{"compound": "Sc-Rh-Au compound Sc2RhAu", "space_group": "No. 123", "method": "r2SCAN", "remark": "metallic, and in good metals electrons carry most of the heat", "bulk over shear modulus": 3.55, "longitudinal sound speed [km/s]": 4.47, "transverse sound speed [km/s]": 2.02, "mean sound speed [km/s]": 2.28, "Debye temperature [K]": 259, "minimum lattice thermal conductivity [W/(m K)]": 0.69}
{"compound": "α-palladium(II) chloride", "method": "r²SCAN+rVV10", "bulk over shear modulus": 2.15, "longitudinal sound speed [km/s]": 2.90, "transverse sound speed [km/s]": 1.55, "mean sound speed [km/s]": 1.73, "Debye temperature [K]": 183, "minimum lattice thermal conductivity [W/(m K)]": 0.42}